With PBEsol, we obtain for ordered Ba0.5Sr0.5Zr0.5Ti0.5O3 in F-43m (remark: doubtful: the cell and its end members may not have kept one structure) an energy of mixing from Ba2ZrTiO6 and Sr2ZrTiO6 in the Fm-3m structure of 4.730 meV/atom.